DFT results

- HfTaN (Pm): PET-OMat-S (machine-learned potential) atomic volume 14.3 A^3/atom
- AgAl3 (Pm-3m): PET-OMAD-S (machine-learned potential) atomic volume 16.3 A^3/atom